Calculated properties

| compound | symmetry | experimental value | theory | remark | result |
|---|---|---|---|---|---|
| Ge2MgPr2 | P4/mbm, #127 | - | DFT-r2SCAN | - | compression modulus 69 GPa |
| ClCuF10 | P2_1/c, #14 | - | r2SCAN+rVV10 | - | modulus of the chlorine nuclear quadrupole coupling e²Qq/h 2.36 MHz; highest Cl NQR frequency 1.20 MHz |
| GaVMoO6 | P42nm | - | r2SCAN+U shifted to the HSE06 gap | - | long-wavelength refractive index 2.58; ε∞ 6.65; refractive index at a wavelength of 589 nm 2.89; optical birefringence (λ → ∞) 0.016; Δn at 589 nm 0.052; absorption threshold for vertical transitions at α = 1 μm⁻¹ 2.04 eV |
| IrSiZr2 | Amm2, #38 | - | DFT-r2SCAN | - | worst-axis ρ0λ 15.7 ×10⁻¹⁶ Ω m² |
| GaInPd2Ti2 | P-6m2, #187 | - | DFT-r2SCAN | metallic, and in good metals electrons carry most of the heat | electronic thermal conductivity from the Wiedemann–Franz law at 300 K 16 W/m-K; K/G 2.81; vl 4.94 km/s; speed of sound (transverse waves) 2.43 km/s; average acoustic velocity 2.72 km/s; Debye temperature TD 320 K; κ_min 0.85 W/m-K |
| Ca2SnVO6 | P21/c | - | r2SCAN+U | - | Curie temperature 10 K; mean-field ordering temperature 13 K; Weiss temperature 13 K; energy width of the spin-wave spectrum 10 meV; spin-wave stiffness 32 meV Å²; A_exch 0.11 pJ/m |
| F6LiPdTl | P4_2nm, #102 | - | r2SCAN shifted to the HSE06 gap | - | absorption threshold for vertical transitions at α = 1 μm⁻¹ 3.62 eV; computed E_onset − Eg 0.31 eV; absorption threshold for vertical transitions at α = 10 μm⁻¹ 3.70 eV; α at 589 nm (direct transitions only) 0.00 per μm; photovoltaic efficiency limit of a 0.5 μm film from direct optical transitions 1.0 % |
| Co2Hf2In | Immm, #71 | - | DFT-r2SCAN | - | hafnium site moment -0.14 μB; cobalt site moment 1.12 μB |
| S2Sn | R-3m, #166 | S2Sn (berndtite, P-3m1): bulk modulus = 29 GPa (single crystal, isothermal, linear P-V fit to 5 GPa, static compression) | r2SCAN+rVV10 | - | computed direct band gap deformation potential ∂Eg,dir/∂ln V 0.78 eV; bulk modulus 25.2 GPa |
| Ba3Pd4Sb4 | Pmmm, #47 | - | r2SCAN+rVV10 | metallic, and in good metals electrons carry most of the heat | K/G 2.34; vl 3.77 km/s; speed of sound (transverse waves) 1.97 km/s; average acoustic velocity 2.20 km/s; Debye temperature TD 218 K; κ_min 0.48 W/m-K |
| SbSn2Te | R-3m, #166 | - | r2SCAN+rVV10 | - | reflectivity at 450 nm 78 %; reflectivity at 550 nm 73 %; reflectivity at 633 nm 71 %; reflectivity at 650 nm 72 % |
| ordered TiGa1.5Al1.5 | Pmmm, #47 | - | DFT-r2SCAN | - | unscreened Drude plasma energy 5.53 eV; minimum Drude plasma frequency over polarization directions 5.30 eV; lowest plasmon energy ħω_pl 15.72 eV; opaque-surface solar absorptance α_sol 42 %; visible light transmission (VLT) through a 10 nm film 24 %; width of the hyperbolic frequency range 0.00 eV |
| Cl8I3Sb | P-1, #2 | - | DFT-HSE06 | - | computed bandgap 2.17 eV |
| Pd7Zr | Fm-3m, #225 | - | DFT-r2SCAN | - | Zr 4d partial density of states at the Fermi level per eV per Zr atom 0.37; Pd 4d partial density of states at the Fermi level per eV per Pd atom 0.54 |
| O8Tc2Yb | P-3m1, #164 | - | r2SCAN+rVV10 | - | C_abs/V of a small sphere in water (400–700 nm) 3.4 μm²/μm³; C_abs/V of a small sphere in water (700–1350 nm) 6.6 μm²/μm³ |
| V2O3F3 | C2 | - | r2SCAN+U | - | E_hull 55 meV per atom; mass per unit volume 3.54 g cm⁻³ |
| YRhGe2 | Immm | - | DFT-r2SCAN | - | reflectivity at 450 nm 46 %; reflectivity at 550 nm 46 %; reflectivity at 633 nm 46 %; reflectivity at 650 nm 46 % |
| ordered V3Sn0.75Ge0.25 | Pmmm, #47 | - | DFT-r2SCAN | - | formation energy from the elements -0.17 eV atom⁻¹ |
| AgGa2Zn5 | I4/mmm, #139 | - | DFT-r2SCAN | - | unscreened Drude plasma energy 9.45 eV; minimum Drude plasma frequency over polarization directions 8.11 eV; lowest plasmon energy ħω_pl 12.37 eV; plasmonic quality factor −ε1/ε2 at 633 nm 1.8; opaque-surface solar absorptance α_sol 14 %; visible light transmission (VLT) through a 10 nm film 13 % |
| H2KPdRb | I4mm, #107 | - | DFT-r2SCAN | - | hole effective mass in the ab plane 1.1 m0 |
| La2MgNiO6 | C2/m, #12 | - | r2SCAN+U | - | hydrostatic pressure coefficient of the energy gap 13.8 meV/GPa; computed V(dE_g/dV) -2.30 eV; computed direct band gap deformation potential ∂Eg,dir/∂ln V -2.68 eV; bulk modulus 167 GPa |
| Ag3S4Te | I-42m, #121 | - | r2SCAN+rVV10 | - | Vzz(Te) -0.21 ×10²¹ V/m²; EFG asymmetry parameter η at the Te site 0.00; Vzz(S) 15.5 ×10²¹ V/m²; EFG asymmetry parameter η at the S site 0.04; modulus of the sulfur nuclear quadrupole coupling e²Qq/h 26.0 MHz; highest S NQR frequency 13.0 MHz |
| La5Ga2P | Pnma | - | DFT-r2SCAN | - | Ga 4p orbital occupancy per atom 2.2; normalized first moment of the occupied Ga 4p projected density of states about EF -0.99 eV; P 3p orbital occupancy per atom 3.7; normalized first moment of the occupied P 3p projected density of states about EF -3.00 eV |
| Fe2NbTe3 | P2_1/m, #11 | - | r2SCAN+rVV10 | - | shortest Fe–Fe distance 2.38 Å; nearest-neighbour bond length d(Fe–Te) 2.63 Å; nearest-neighbour bond length d(Nb–Te) 2.74 Å |